Calculated properties

single Pt adatom at an A step (with a square microfacet) of Al(111); r²SCAN+rVV10 (remark: this method missed its lab check on metal adatoms; the adatom is metastable, as it's lower once it enters or rearranges the surface); ΔE_ads at the bottom of the step, from the free atom (negative for exothermic adsorption): -7.663 eV
a single Fe adatom at a B step (with a triangular microfacet) of Pt(111); DFT (PBEsol) (remark: the same calculation in r2SCAN+rVV10 missed its lab check on metal adatoms); ΔE_ads at the bottom of the step, from the free atom (negative for exothermic adsorption): -5.606 eV
a single Zn adatom at a B step (with a triangular microfacet) of Ir(111); DFT (PBEsol) (remark: the same calculation in r2SCAN+rVV10 missed its lab check on metal adatoms); ΔE_ads at the bottom of the step, from the free atom (negative for exothermic adsorption): -2.728 eV
single Ir adatom at an A step (with a square microfacet) of Au(111); r²SCAN+rVV10 (remark: this method missed its lab check on metal adatoms; the adatom is metastable, as it's lower once it enters or rearranges the surface); ΔE_ads at the bottom of the step, from the free atom (negative for exothermic adsorption): -4.855 eV
single Nb adatom at a triangular-microfacet step edge (B step) on the (111) face of Rh; DFT (PBEsol) (remark: the same calculation in r2SCAN+rVV10 missed its lab check on metal adatoms; the adatom is metastable, as it's lower once it enters or rearranges the surface); ΔE_ads at the bottom of the step, from the free atom (negative for exothermic adsorption): -8.537 eV